DFT (r2SCAN) gives La3In5O12 (Ia-3d) an E above hull of 46 meV/atom, a cohesive energy of 5.41 eV atom⁻¹ and a ρ of 6.58 g/cm^3.